Computed values

HSE06 on r²SCAN geometries gives a Zn atom (bonded to 4 O; to 5 O without the defect; 3.74 Å from the defect) at an O vacancy holding one H (charge -1; as H on metal; the missing O was bonded to 2 In, 1 Ga and 1 Zn; nearest metals In at 1.6 Å, In at 2.0 Å, Zn at 2.2 Å, Ga at 3.3 Å and Ga at 3.4 Å) in amorphous InGaZnO4 (remark: such values missed their lab check; a learned potential made the glass; metals trap two of the electrons, and in HSE06 such forms are almost never as stable as charge +1; the sign means little, as η is near 1) a ⁶⁷Zn C_Q of 18.3 MHz.